Calculated properties

Within HSE03, ZrCuIn5 [P4/mmm] is found to have a calculated energy gap of 0.00 eV.

Within r2SCAN meta-GGA, Ce2O2Se [P-3m1] (on the lattice of Yb2O2Se) is found to have a softest optical mode frequency at q = 0 (negative if unstable) of 122.2 1/cm.

Within SevenNet-l3i5 (machine-learned potential), LiGdPtGe<sub>2</sub> (lithium gadolinium platinum germanide) [I-4m2, #119] is found to have a bulk modulus B of 95 GPa.

AuCrO<sub>2</sub> (gold chromium oxide) [R-3m, #166] was studied in PBEsol+SOC (remark: not the ground state), where its net spin moment equals 0.75 μB per atom.

Cs<sub>2</sub>MoF<sub>5</sub> (cesium molybdenum fluoride) [P4/mmm, #123] was studied in HSE06 hybrid DFT (remark: not the ground state), where its maximum local spin moment equals 1.963 μ_B.

Within r2SCAN meta-GGA, GaAl3Sb4 [R3m] is found to have a calculated energy gap of 0.95 eV.

Al<sub>5</sub>N<sub>3</sub>PAs [Imm2, #44] was studied in rev-vdW-DF2, where its calculated energy gap equals 0.00 eV.

Within HSE06 hybrid DFT, BeMg<sub>3</sub>Te<sub>4</sub> (beryllium magnesium telluride) [Cm, #8] (-1% uniaxial strain along [010]) is found to have a calculated energy gap of 3.09 eV.